Simulation summary

* HfSe2 (space group I-42d): PBEsol theoretical bandgap energy 1.63 eV [experiment: HfSe2 (CdI2 type, P-3m1): band gap = 1.13 eV (indirect, optical absorption)]
* ZrHfN2 (space group R-3m), on the lattice of YHfN2: HSE06 theoretical bandgap energy 0.00 eV
* Na$_{3}$InI$_{2}$Cl$_{4}$ (space group P$\bar{1}$, triclinic), +3% biaxial strain in (001), no Poisson relaxation: r2SCAN theoretical bandgap energy 2.44 eV
* ZrCuGa (space group F$\bar{4}$3m, cubic): PBEsol theoretical bandgap energy 0.00 eV
* PdAuZn (space group Cm, monoclinic): PBEsol theoretical bandgap energy 0.00 eV
* Ca$_{2}$AgGa (space group Fm$\bar{3}$m, cubic): r2SCAN+SOC theoretical bandgap energy 0.00 eV
* InMnGaF$_{6}$ (space group P312, trigonal), biaxially strained by +3% in the (0001) plane: HSE06+SOC theoretical bandgap energy 4.47 eV
* GaAl$_{2}$BAs$_{4}$ (space group P3m1, trigonal): HSE06 theoretical bandgap energy 0.75 eV
* MnCo2Pd (space group P4mm): HSE06 theoretical bandgap energy 0.00 eV
* Sc3PtZn2 (space group P-3m1): PBEsol theoretical bandgap energy 0.00 eV
* CaPd2GeAs (space group Fmm2): PBEsol+DMFT theoretical bandgap energy 0.00 eV
* YC$_{6}$ (space group R$\bar{3}$m, rhombohedral), with the lattice vectors of CaC$_{6}$: r2SCAN+SOC theoretical bandgap energy 0.00 eV
* Zr$_{2}$CuSn (space group P4/mmm, tetragonal), with the lattice vectors of Ti$_{2}$CuSn: HSE06 theoretical bandgap energy 0.00 eV
* CaGa2S3Se (space group P1): SOGGA theoretical bandgap energy 2.70 eV
* NaSrCaInBr$_{6}$ (space group R3, rhombohedral): HSE03+SOC theoretical bandgap energy 4.04 eV
* Ti$_{6}$Mo$_{2}$Cu$_{3}$Ni (space group I4mm, tetragonal): r2SCAN theoretical bandgap energy 0.00 eV
* WTiRu$_{2}$C$_{4}$ (space group Pmm2, orthorhombic): HSE06 theoretical bandgap energy 0.00 eV
* MoAl2 (space group Pmmn), on the lattice of TiAl2: HSE06 theoretical bandgap energy 0.00 eV [experiment: unstrained MoAl2 (phase not stated): band gap = 0 eV (metallic, no gap)]
* lithium bifluoride (space group R$\bar{3}$m, rhombohedral): SCAN+rVV10 theoretical bandgap energy 9.18 eV
* NiCuTe (space group P4/nmm): LDA theoretical bandgap energy 0.00 eV
* ZrSn2S2Se4 (space group C2/m), at 0.5 GPa: HISS theoretical bandgap energy 1.18 eV
* LiRu2Si (space group Fm-3m): PBEsol+DMFT theoretical bandgap energy 0.00 eV
* In$_{2}$Ga$_{2}$PAs$_{3}$ (space group P3m1, trigonal): r2SCAN+rVV10+SOC (remark: doubtful: the gap is so narrow that the bands may be crossed or inverted) theoretical bandgap energy 0.10 eV
* Ba$_{2}$AgAuSb$_{2}$ (space group Pc, monoclinic), uniaxial [100] strain of +0.5%: r2SCAN (remark: doubtful: the gap is so narrow that the bands may be crossed or inverted) theoretical bandgap energy 0.04 eV
* Ba$_{2}$SrNP (space group P4/mmm, tetragonal): HSE06 theoretical bandgap energy 0.44 eV
* ZrNb$_{3}$ (space group Fm$\bar{3}$m, cubic): TPSS theoretical bandgap energy 0.00 eV [experiment: Zr0.25Nb0.75 (alloy): band gap = 0 eV (metallic, no gap)]
* TlHBr (space group Immm, orthorhombic): HSE06 theoretical bandgap energy 3.37 eV
* GaAlNP (space group P$\bar{4}$m2, tetragonal): r2SCAN theoretical bandgap energy 0.00 eV
* CdAgRhH6 (space group F-43m): sX-LDA theoretical bandgap energy 2.86 eV
* Zr$_{2}$Ir$_{3}$Cd$_{2}$ (space group R$\bar{3}$m, rhombohedral), uniaxial [1$\bar{1}$00] strain of +2.4%: PBEsol theoretical bandgap energy 0.00 eV
* Al$_{2}$NP (space group Pmn2$_{1}$, orthorhombic), pressure: 12 GPa: B3LYP theoretical bandgap energy 1.48 eV
* anatase HfO2 (space group I41/amd), -1% uniaxial strain along [001]: HSE06 theoretical bandgap energy 6.05 eV [experiment: HfO2 (phase not stated): band gap = 6.0 eV (gate dielectric)]